1. AlMg2Ge2P5 (C222_1): the study of doping limits (r²SCAN, against HSE06's band edges) p-type doping limit above the valence-band top 0.92 eV, n-type doping limit below the conduction-band bottom 0.66 eV, lower doping limit 0.66 eV
2. Ti4B2O11 (P2/c): the study of doping limits (r²SCAN, against HSE06's band edges) p-type doping limit above the valence-band top 1.93 eV, n-type doping limit below the conduction-band bottom -0.34 eV
3. ZnCdS2 (Pna2_1): the study of doping limits (r²SCAN+rVV10, against HSE06's band edges) p-type doping limit above the valence-band top -0.26 eV, n-type doping limit below the conduction-band bottom -0.27 eV, higher doping limit -0.26 eV
4. Hf2N2Po (C2/c): the study of doping limits (r²SCAN, against HSE06's band edges) p-type doping limit above the valence-band top -0.66 eV, n-type doping limit below the conduction-band bottom 0.00 eV
5. SnSr2O3 (P2_1/c): the study of doping limits (r²SCAN, against HSE06's band edges) p-type doping limit above the valence-band top -0.01 eV, n-type doping limit below the conduction-band bottom 1.30 eV, lower doping limit -0.01 eV
6. Li2PtS2 (Cmc21): the study of doping limits (r²SCAN, against HSE06's band edges) p-type doping limit above the valence-band top -0.12 eV, n-type doping limit below the conduction-band bottom 0.84 eV, lower doping limit -0.12 eV
7. Na4SnS4 (P-421c): the study of doping limits (r²SCAN+rVV10, against HSE06's band edges) p-type doping limit above the valence-band top 0.17 eV, n-type doping limit below the conduction-band bottom 0.18 eV
8. Be2Sr2BaO3Te2 (R32): the study of doping limits (r²SCAN, against HSE06's band edges) p-type doping limit above the valence-band top -0.15 eV, n-type doping limit below the conduction-band bottom -0.93 eV
9. Y2Ca3GeS4 (Cm): the study of doping limits (r²SCAN, against HSE06's band edges) p-type doping limit above the valence-band top 0.83 eV, n-type doping limit below the conduction-band bottom -0.65 eV
10. SnGe6Si (I-42m): the study of doping limits (r²SCAN, against HSE06's band edges) p-type doping limit above the valence-band top -1.47 eV, n-type doping limit below the conduction-band bottom -0.74 eV
11. Ga3InSe5 (P3m1): the study of doping limits (r²SCAN+rVV10, against HSE06's band edges) p-type doping limit above the valence-band top 0.38 eV
12. TiSi17N24 (Pm): the study of doping limits (r²SCAN, against HSE06's band edges) p-type doping limit above the valence-band top -0.10 eV, n-type doping limit below the conduction-band bottom -0.44 eV